Formula  Symmetry  Method  Result
SrCaZnSbAs  Cmc21  r2SCAN+rVV10  electron density of states mass 1.0 m_e; effective density of conduction states at 300 K 2.6e+19 per cm³; distance to the next conduction band 0.73 eV; hole mass 0.24 m_e; hole density of states mass 0.31 m_e; effective density of valence states at 300 K 4.4e+18 per cm³
C₇H₁₉Cl₂CuN₃  P1̄, no. 2  r2SCAN+rVV10  electron density of states mass 19 m_e; effective density of conduction states at 300 K 2.1e+21 per cm³; distance to the next conduction band of its spin 0.00 eV; hole mass 48 m_e; hole density of states mass 11 m_e; effective density of valence states at 300 K 9.6e+20 per cm³
RbGdBeF₆  P2₁/m, no. 11  r²SCAN  electron density of states mass 50 m_e; effective density of conduction states at 300 K 8.8e+21 per cm³; distance to the next conduction band of its spin 0.00 eV; distance to the conduction bottom of the other spin 1.43 eV; hole mass 17 m_e; hole density of states mass 8.8 m_e
Sm₂TmIn₃Se₆  C2/m, no. 12  r2SCAN+rVV10  electron density of states mass 2.7 m_e; effective density of conduction states at 300 K 1.1e+20 per cm³; distance to the next conduction band 0.18 eV; hole mass 0.23 m_e; hole density of states mass 0.25 m_e; effective density of valence states at 300 K 3.1e+18 per cm³
Bi₂TeO₅  P2₁/c, no. 14  r²SCAN  electron density of states mass 4.0 m_e; effective density of conduction states at 300 K 2e+20 per cm³; distance to the next conduction band 0.29 eV; hole mass 3.1 m_e; hole density of states mass 4.7 m_e; effective density of valence states at 300 K 2.6e+20 per cm³
cadmium chromium selenide spinel  -  r²SCAN  electron density of states mass 1.0 m_e; effective density of conduction states at 300 K 2.6e+19 per cm³; distance to the next conduction band of its spin 0.00 eV; distance to the conduction bottom of the other spin 0.09 eV; hole mass 2.3 m_e; hole density of states mass 3.7 m_e
C₁₄H₁₆N₂S₄  C2/c, no. 15  r2SCAN+rVV10  electron density of states mass 4.7 m_e; effective density of conduction states at 300 K 2.6e+20 per cm³; distance to the next conduction band 0.00 eV; hole mass 5.6 m_e; hole density of states mass 5.6 m_e; effective density of valence states at 300 K 3.3e+20 per cm³
thallium(I) tungstate (Tl₂WO₄)  P3̄m1, no. 164  r²SCAN  electron density of states mass 3.7 m_e; effective density of conduction states at 300 K 1.8e+20 per cm³; distance to the next conduction band 0.20 eV; hole mass 2.3 m_e; hole density of states mass 6.3 m_e; effective density of valence states at 300 K 4e+20 per cm³